First-principles data

crystal, symmetry, case, theory, remark, result
surface-hydroxylated m-HfO₂(1̄11) (2.3 OH_t and 2.3 OH_br per nm²), -, "C atom (bonded to 2 H, N and C; one of 8 alike) of intact adsorbed Hf(NEt2)4, surface coverage 0.57 nm⁻²", HSE06 ΔSCF on r2SCAN+rVV10 geometries, "not checked against measurements; at best metastable, as a reacted form is lower", "core-level C 1s binding-energy shift (relative to C bonded to 2 H, N and C in gaseous Hf(NEt2)4, a mean over 8 such atoms) -0.49 eV"
a single W adatom on two layers of pseudomorphic Cu on Rh(111), -, -, transition-state theory on PBEsol, "not checked against measurements; a lower site may have been missed; the adatom is metastable, as it's lower once it enters or rearranges the surface; it's partly embedded in the top layer; functionals disagree on its spin; the added element's arrangement is assumed; the prefactor is assumed, and may be tenfold off", jump rate per path along the easiest diffusion direction at 25 °C 220000 s⁻¹; jump rate per path along the easiest diffusion direction at 100 °C 8.6e+06 s⁻¹; jump rate per path along the easiest diffusion direction at 250 °C 6.2e+08 s⁻¹; jump rate per path along the easiest diffusion direction at 400 °C 7e+09 s⁻¹
amorphous Ga-Zn oxide (Ga:Zn = 2:1), -, "Ga atom (neighbours O at 1.84, 1.84, 1.84 and 1.92 Å; nearest metal Ga at 3.03 Å; 4.82 Å from the defect) at an O vacancy (charge +1; the missing O was bonded to 2 Ga and 1 Zn; nearest metals Ga at 1.7 Å, Ga at 1.8 Å, Zn at 2.1 Å, Zn at 3.1 Å and Ga at 3.3 Å)", HSE06 on r2SCAN geometries, a learned potential made the glass; this form is never the stable one in HSE06, N_s↑ − N_s↓ in the atom's PAW sphere 0.004 electrons; p component of the local spin magnetization in the PAW sphere 0.002 electrons; d-orbital spin population in the atom's PAW sphere 0.001 electrons
surface reaction N₂H₄(ads) → 2 NH₂(ads) on Mo(321) with 2.4 preadsorbed Cp ligands per nm², -, 1.67 nm² surface supercell, RPBE//rev-vdW-DF2, the layer has a lower arrangement that the search missed; any barrier to entering the layer is left out, energy of the activated complex relative to the reactant in the gas phase -0.09 eV
a-SnO₂ with interstitial H, -, -, r2SCAN + transition-state theory, "a learned potential made the glass; the activation energy is too high, to judge by measurements on In-Ga-Zn oxides", "standard deviation over samples of the activation energy of the defect's diffusivity at charge +1, 100 to 400 °C 0.18 eV"
aqueous cleavage of the Si-Si bond of SiF3-SiH2PH2 (a cluster model of phosphorus-doped silicon) by F⁻, -, "3 extra explicit H2O, [etchant] = 1 M, associative pathway", ωB97M-V/C-PCM//B3LYP-D4, this method missed its lab check; the change with temperature is unreliable, base-10 logarithm of the per-bond Eyring rate in s⁻¹ at 80 °C and an etchant concentration of 1 mol L⁻¹ 2.8
WN, #221, "Ta atom occupying a W lattice site (Ta_{W}), Δμ_i ≤ 0 and vacancy E_f ≥ 0 as the only bounds on the rich limits, no limits from other compounds", r²SCAN, not checked against measurements, "defect formation energy of dissolved Ta, W-rich chemical potentials, bulk Ta reference -1.09 eV; defect formation energy of dissolved Ta, N-rich chemical potentials, bulk Ta reference -2.05 eV"
the reaction H2O* → OH* + H* on Ir(211) precovered with 1.6 (EtCp) per nm², -, 1.82 nm² cell, r2SCAN+rVV10//rev-vdW-DF2, the same calculation in rev-vdW-DF2 missed its lab check on clean surfaces' barriers; any barrier to entering the layer is left out, energy of the activated complex relative to the reactant in the gas phase -0.23 eV
polar orthorhombic HfO₂ (space group 29) with cation-site Sc at 12.5% and compensating O vacancies on 3.12% of the O sublattice, -, "(001) film under +2% biaxial strain, one quasirandom Hf₂₈Sc₄O₆₂ supercell, lowest of the unconstrained polarization-reversal paths found, 32 f.u. reversed", HSE06 on r2SCAN+rVV10 geometries, not checked against measurements; the path passes a structure below both polar states, ferroelectric switching energy barrier 25.1 meV per formula unit
amorphous InGaZnO₄, -, "Zn atom (bonded to 4 O; to 5 O without the defect; 2.50 Å from the defect) at an O vacancy with one H 4.2 Å away (charge -1; as H on metal; the missing O was bonded to 2 In, 1 Ga and 1 Zn; the metals nearest to the vacant site are In at 1.6 Å, In at 2.0 Å, Zn at 2.2 Å, Ga at 3.3 Å and Ga at 3.4 Å)", HSE06 on r2SCAN geometries, "such values missed their lab check; a learned potential made the glass; metals trap two of the electrons, and in HSE06 such forms are almost never as stable as charge +1", ⁶⁷Zn quadrupolar coupling constant C_Q 36.1 MHz
one Br atom on suspended graphene containing a double vacancy with its 4 rim C atoms replaced by O, -, -, r2SCAN+rVV10, bonds of the sheet break open; the atom probably desorbs more easily than it passes, "ΔZPE of the barrier for passing through the sheet, from the landing site 0.02 eV"
an adatom of Zr on free-standing monolayer 2H-MoTe2, -, -, rev-vdW-DF2, -, favored charge state with the Fermi energy at the gap centre 1 e
additional rhodium atom in the amorphous MgAl₂O₄ matrix, -, "most stable site in each amorphous cell, cell-averaged", r²SCAN, not checked against measurements; a learned potential made the glass, (+3/+2) thermodynamic transition level above the valence band edge 0.78 eV; (+2/+1) thermodynamic transition level above the valence band edge 1.47 eV; (+1/0) thermodynamic transition level above the valence band edge 2.52 eV; (0/−1) thermodynamic transition level above the valence band edge 2.81 eV
Ru, #194, "(0001) cleavage through a layer of substitutional Pt on Ru sites, platinum sheet concentration 3.95/nm², equivalent to 1 in every 4 primitive planar cells, neutral supercell, split at an interlayer distance of 2.13 Å", r²SCAN, this method missed its lab check, "E_seg per Pt atom (bulk → relaxed cleavage surface, negative values weaken cohesion) -0.82 eV; relative change in relaxed work of separation with respect to the pure crystal -9.0 %"
gaseous GeMeEt, -, name: ethyl(methyl)germanium, binary-encounter-Bethe (BEB) theory on G0W0 levels//ωB97X-D3(BJ), not checked against measurements, total cross section for ionization by electron impact at 10 eV 0.498 Å²; total cross section for ionization by electron impact at 12 eV 1.31 Å²; total cross section for ionization by electron impact at 15 eV 2.85 Å²; total cross section for ionization by electron impact at 20 eV 6.12 Å²; total cross section for ionization by electron impact at 30 eV 10.4 Å²; total cross section for ionization by electron impact at 50 eV 13.4 Å²
monoclinic Ga₂O₃, -, "Be atom occupying a Ga lattice site neighboring a Li atom occupying a Ga lattice site (Be_{Ga}–Li_{Ga}), minimum-energy configuration at every charge state", r²SCAN, the supercell may bias an open shell's anisotropy; not checked against measurements, "change in formation energy per unit tensile biaxial strain in the (001) plane for charge state -2 with the Fermi level at the valence band maximum 6 meV/%; slope of defect formation energy vs. tensile strain, uniaxial stress along [100], charge -2, Fermi level at the valence band edge -22 meV/%"
OH on the α-cristobalite SiO₂(101) facet with 4.9 OCH₃ moieties per nm², -, "undissociated, 0.61 molecules/nm²", r2SCAN+rVV10, "at best metastable, as a reacted form is lower in r2SCAN+rVV10", shortest adsorbate–surface O–Si distance 1.82 Å; largest change in O-H bond length on adsorption -0.007 Å
Pd₂Al₃, #164, "freestanding nanowire (growth direction [0001], diameter 0.63 nm), wire stoichiometry Al₆Pd₄, 10 atoms in the 1D unit cell", RPBE on rescaled r2SCAN geometries, -, broadened density of states at the Fermi level (E_F in the band gap) 0.0070 states/(eV atom)
AlN, -, "Li atom occupying an Al lattice site neighboring a S atom occupying a N lattice site (Li_{Al}–S_{N}), charge +2, spin 3/2, about C3v symmetry, nucleus: N with 3 Al at 1.90 to 1.94 Å and 1 Li at 2.05 Å, with the most spin, mean of 3 alike", r2SCAN on HSE06 geometries, the ground state is unsure; in a test radical the isotropic part was over 25% off the all-electron value, ¹⁴N isotropic hyperfine coupling constant 14.4 MHz; ¹⁴N anisotropic hyperfine constant b (A∥ = a + 2b) 11.5 MHz
gas-phase reaction MoH2Cp2 + SiH(NH2)3 → MoH3Cp + Si(NH2)3(cyclo[CHCHCHCHCH]), -, second reactant: a molecular model of a hydride on nitride; surface modeled: silicon nitride, transition-state theory with Eckart tunneling on r2SCAN-D4//ωB97X-D3(BJ), "not checked against measurements; another of the model's groups binds in the highest saddle, which may lie too low; needs a change of spin, so may be far slower", log10(k_∞/cm³ molecule⁻¹ s⁻¹) at 100 °C on the singlet surface -47.2; log10(k_∞/cm³ molecule⁻¹ s⁻¹) at 200 °C on the singlet surface -38.5; log10(k_∞/cm³ molecule⁻¹ s⁻¹) at 300 °C on the singlet surface -34.0; log10(k_∞/cm³ molecule⁻¹ s⁻¹) at 400 °C on the singlet surface -31.3
As dangling bond (back-bonded to two Ga) near the Al₂O₃/As-terminated GaAs(001) interface, -, "0.7 Å into the GaAs from interface 1, the upper As-terminated (001) face of GaAs against Al2O3, total charge 0, reaction: among the atoms of As-H + HF, a step that breaks As-H and F-H and forms As-As and H-H", HISS, "one path at one site in one model; the start was held apart, and is no minimum; not checked against measurements", initial-state energy E_IS referenced to the isolated neutral passivated dangling bond and HF(g) -0.12 eV
C substituting for Si at the coincidence interface of C54 TiSi2(001) with Si-terminated 3C-SiC(111), -, "substituting on the most compressed Si site, one solute atom per 0.59 nm², matched at 3:7 surface cells, rotated by 10.7°, SiC strained by 1.6% and 1%, with a the shortest axis and c the longest", r²SCAN, "not checked against measurements; an idealized interface, with no sites tried inside the SiC", "segregation energy from its most stable form, off the lattice sites beside an empty Si site, in bulk TiSi2 (negative if bound) -1.18 eV"
splitting of adsorbed N(CH₃)₂ into adsorbed CH₃NCH₂ and one hydrogen adatom on Si-terminated TaSi₂(101̄2) with silicon predeposited at an areal density of 11.8 atoms/nm², -, 1.53 nm² surface supercell, RPBE//rev-vdW-DF2, -, "forward barrier E_a,fwd, referenced to the adsorbed reactant 1.61 eV; reverse barrier height, E_b,rev, from products at infinite separation on the surface 1.71 eV; transition-state destabilization relative to the clean surface, both energies referenced to the gas (positive = less stable) -0.17 eV"
SiC, F-43m, "Ge on Si's site at the Si core of the Lomer edge dislocation, Burgers vector 1/2⟨110⟩, line along ⟨110⟩, glide plane (001), core structure: 5/7 ring, one defect per 12.3 Å of line", dielectric-dependent r2SCAN hybrid on r2SCAN geometries, the same calculation in r2SCAN missed its lab check in Si; the crystal between the cell's cores is strongly sheared, "segregation energy to the dislocation for charge state 0, sign chosen so that positive means attraction 0.44 eV"